DFT results

crystal & case & method & remark & result \\
\hline
octafluorocyclobutane adsorbed on bare monoclinic HfO2(001) & associative (non-dissociative) adsorption at 0.95 nm⁻² & r²SCAN+rVV10 & not checked against measurements; the surface is metastable, as it has a lower form; a bond of the surface opens & adsorption energy E_ads (negative = exothermic) -0.88 eV \\
Si(100)-(2×1), with one OH and one H on each dimer, and every OH on the same side of the row & band of the antisymmetric Mo-O stretch of O bonded to Mo and Si (mixed with the Si-O stretch of O bonded to Mo and Si; one mode per cell) at the reacting site after the step O-H* + O-MoO2Cl* → (O)2MoO2* + HCl (earlier: MoO2Cl2 binds at O-H and loses Cl as HCl), 1.2 nm² cell & DFT (PBEsol) & the product may have lower forms & average length of the stretching bonds 1.884 Å \\
β-Si3N4(0001) with 6.0 NH2 and 6.0 NH per nm² & reaction N-H* + ScCp3 → N-Sc(C5H5)2* + CpH (first ligand exchange), 1.50 nm² cell & HSE06-D3(BJ)//r²SCAN+rVV10 & not checked against measurements & energy of the separated products relative to the separated reactants -0.06 eV; ΔE_rxn (separated reactants → separated products, best site found) -0.16 eV; ΔE_rxn from separated reactants to products still adsorbed on the surface -0.47 eV; desorption energy E_des of the gaseous product 0.41 eV \\
V_O with NH added, near the amorphous SiO₂/amorphous InGaZnO₄ interface & 0.3 Å into the a-SiO₂ from interface 1 & TASK & one site in one model; the passivant doesn't stay bonded at the defect; includes a wider rearrangement of the stack; the same calculation in HSE06 missed its lab check & Et − Ev (+3/+2), a-InGaZnO₄ 0.69 eV; Et − Ev (+2/0), a-InGaZnO₄ 0.50 eV \\
amorphous HfO2 on amorphous In3GaZn2O8 & O atom (bonded to 4 Hf at 2.10 to 2.17 Å; 3.4 Å from the defect's centre; 5.7 Å into the amorphous HfO2 from the interface) at interstitial H (charge +1; 5.6 Å into the amorphous HfO2 from the interface) in a stack & r²SCAN ΔSCF on HSE06 geometries & atoms' shifts narrowly missed their lab check; one small model of the interface & O 1s core-electron binding energy shift (ΔCEBE), zeroed at the interior average of the amorphous HfO₂ film without the defect 0.60 eV \\
atomic H adsorbed on Rh(211) precovered with 1.7 (EtCp) per nm² & 1.78 nm² cell & rev-vdW-DF2 & - & shortest H–Rh bond length between adsorbate and surface 1.75 Å \\
bare Cu(110) & ordered monolayer of the thiol C4H10S (R-SH → RS* + ½ H2, R = butyl), 3.72 molecules per nm², 1 per cell & rev-vdW-DF2 & not checked against measurements & work function of the surface without the monolayer 4.74 eV \\
the gas-phase abstraction Rh(EtCp)(chd) + H → Rh(cyclo[CH2CHCHCHCHCH])(EtCp) + H2 & chd: 1,3-cyclohexadiene & transition-state theory with Eckart tunneling on PBE0-D3(BJ)//ωB97X-D3(BJ) & not checked against measurements & log₁₀[k∞(100 °C)/(cm³ molec⁻¹ s⁻¹)] -10.9; log₁₀[k∞(200 °C)/(cm³ molec⁻¹ s⁻¹)] -10.8; log₁₀[k∞(300 °C)/(cm³ molec⁻¹ s⁻¹)] -10.8; log₁₀[k∞(400 °C)/(cm³ molec⁻¹ s⁻¹)] -10.7 \\